Computed values

With DFT (r2SCAN), we obtain for monoclinic ordered In<sub>0.5</sub>Ga<sub>0.1</sub>Al<sub>0.4</sub>As<sub>0.2</sub>Sb<sub>0.8</sub> (space group C2) a calculated band gap of 0.62 eV.